DFT results

intermetallic MgZrPd<sub>2</sub>Bi<sub>2</sub> (I-42d) by r2SCAN -> bulk modulus 94 GPa
intermetallic NbIrGa (P-62m) by r2SCAN -> bulk modulus 228 GPa